Calculations on diiodine tetroxide (IO<sub>2</sub>) (C2) with HSE06 yield a theoretical E<sub>gap</sub> of 3.5 eV.